* CrPO4 (Cmcm), at 15 GPa: PBEsol shear modulus (VRH average) 92.06 GPa, polycrystalline Young's modulus (Hill) 238.0 GPa, Poisson's ratio ν$_{H}$ in the Hill approximation 0.293, polycrystalline longitudinal elastic wave velocity v$_{l}$ 8.456 km/s, polycrystalline shear wave velocity 4.578 km/s, θ$_{D}$^el 724.3 K
* SnW$_{3}$Se$_{5}$Te$_{3}$ (P3m1, No. 156): HSE06 electronic density of states near the Fermi level (within about 0.4 eV) 0.329 states/eV per atom
* Cs2NaScCl6 double perovskite (Fm-3m): PBEsol (remark: doubtful) harmonic average of the effective mass of holes over crystal directions 1.675 m_e
* Ti$_{5}$WC$_{2}$ (Pm, No. 6): PBEsol ⟨d⟩ from the W site to its 2 NNs 2.071 Å
* Mg$_{3}$PN$_{3}$ (P6$_{3}$/mmc, No. 194): PET-OMat-S (machine-learned potential) shear modulus (VRH average) 55.97 GPa, polycrystalline Young's modulus (Hill) 138.9 GPa, C11 139.9 GPa, C12 61.09 GPa, C13 57.85 GPa, C33 173.1 GPa
* NaBaCoH$_{6}$ (F-43m, No. 216): r2SCAN formation energy per atom -0.45 eV per atom
* β-acetonitrile (C2H3N) (Cmc21), at 2 GPa: PBEsol+D3(BJ) harmonic average of the effective mass of holes over crystal directions 1.289 m_e
* K$_{2}$Pb$_{2}$AsP (R3m, No. 160): SevenNet-l3i5 (machine-learned potential) (remark: without LO-TO splitting) ω$_{max}$(Γ) 240 cm⁻¹
* SrIn$_{2}$SnO$_{6}$ (R-3, No. 148), under biaxial strain of -0.5% in the (0001) plane: r2SCAN electron effective mass 0.34 m_e
* Cr2NbWN4 (P3m1), +1.6% biaxial strain in the (0001) plane, other dimensions held: r2SCAN (remark: doubtful) strain energy 10.72 meV/atom
* Sc$_{3}$CP (Cmcm, No. 63): PBEsol electronic density of states near the Fermi level (within about 0.2 eV) 0.836 states/eV per atom, shear modulus (VRH average) 71.34 GPa, polycrystalline Young's modulus (Hill) 177.6 GPa, Poisson's ratio ν$_{H}$ in the Hill approximation 0.245, polycrystalline longitudinal elastic wave velocity v$_{l}$ 7.587 km/s, polycrystalline shear wave velocity 4.411 km/s
* Hg$_{2}$Cd$_{2}$S$_{3}$Te (Cm, No. 8): HSE12s calculated minimum direct energy gap 0.487 eV
* TeOCl$_{4}$ (I4/m, No. 87): DD-RSH-CAM calculated minimum direct energy gap 3.220 eV
* TaWC$_{2}$ (Imm2, No. 44), cell parameters taken from TaWN$_{2}$: PBEsol electronic density of states near the Fermi level (within about 0.2 eV) 0.580 states/eV per atom, shear modulus (VRH average) 236.6 GPa, polycrystalline Young's modulus (Hill) 597.3 GPa, Poisson's ratio ν$_{H}$ in the Hill approximation 0.262, polycrystalline longitudinal elastic wave velocity v$_{l}$ 6.853 km/s, polycrystalline shear wave velocity 3.891 km/s
* Ba$_{3}$SrFe$_{2}$O$_{9}$ (P-3m1, No. 164): HSE06 magnetic moment 0.00 μ_B/atom
* Y$_{6}$Si$_{2}$PTe$_{3}$ (C2/m, No. 12), under biaxial strain of +3% in the (001) plane: PBEsol volume per atom 26.7 Å3/atom
* CuGe2As3 (Cc), at 1 GPa: r2SCAN unit-cell parameter a 6.816 Å, unit-cell edge length b 11.84 Å, cell parameter along the c axis 6.831 Å, crystallographic density D$_{x}$ 5.533 g/cm^3, mean nearest-neighbour distance 2.362 Å
* BaMg$_{2}$LaFe (P4/mmm, No. 123), (001) biaxial strain, ε$_{∥}$ = +2%, ε$_{⊥}$ = 0: r2SCAN mean nearest-neighbour distance 2.812 Å, d$_{min}$(Fe–first shell) 2.441 Å, longest Fe–X distance (X = first-shell neighbor) 2.750 Å
* TiSSe (I2$_{1}$2$_{1}$2$_{1}$, No. 24): LDA harmonic average of the effective mass of holes over crystal directions 0.661 m_e
* MnCo$_{3}$ (R-3m, No. 166): r2SCAN volume per atom 11.7 Å3/atom
* USbBi (P4/nmm, No. 129), under biaxial strain of +3.6% in the (100) plane: r2SCAN (remark: doubtful: the cells may be in different spin or electronic states, so their differences needn't come from the stated change) electronic density of states near the Fermi level (within about 0.2 eV) 0.705 states/eV per atom, spin polarization near E$_{F}$ 44.68 %, highest spin moment of any atom 2.405 Bohr magnetons, strain energy -10.88 meV/atom
* W$_{5}$TaNi$_{2}$ (P-4m2, No. 115): PET-OMat-S (machine-learned potential) shear modulus (VRH average) 109.8 GPa, polycrystalline Young's modulus (Hill) 289.2 GPa, C11 514.2 GPa, C12 134.7 GPa, C13 138.4 GPa, C33 516.6 GPa
* NbSTe (F-43m), on the lattice of PtSTe: r2SCAN electronic density of states near the Fermi level (within about 0.4 eV) 0.691 states/eV per atom, C11 16.06 GPa, C12 58.01 GPa, C44 -21.39 GPa
* Ti$_{7}$Ni$_{6}$ (R-3m, No. 166), under biaxial strain of -0.75% in the (0001) plane: PBEsol volume per atom 13.1 Å3/atom
* NaCl-type neptunium phosphide: r2SCAN volume per atom 23.0 Å3/atom
* orthorhombic intermetallic Mo3RuIrPt (Amm2, No. 38): r2SCAN volume per atom 14.9 Å3/atom
* Hf$_{2}$Pt$_{2}$Co$_{2}$ZnGa (P-4m2, No. 115): PBEsol calculated E$_{gap}$ 0.00 eV
* C2H6Zn (P21/c), at 1 GPa: DD-RSH-CAM calculated minimum direct energy gap 7.163 eV
* HgGeZn2Te4 (C2/m): PET-OMAD-S (machine-learned potential) volume per atom 24.4 Å3/atom
* C$_{6}$NH$_{6}$Br$_{3}$ (P2$_{1}$/m, No. 11), (001) biaxial strain, ε$_{∥}$ = -3%, ε$_{⊥}$ = 0: rev-vdW-DF2 (remark: doubtful) electron effective mass 1.88 m_e
* KMnOSe (P4/nmm, No. 129): PET-OMat-S (machine-learned potential) (remark: not the ground state) volume per atom 23.8 Å3/atom
* InAl$_{4}$As$_{4}$Sb (R3m, No. 160), under biaxial strain of +0.5% in the (0001) plane: r2SCAN electron effective mass 0.11 m_e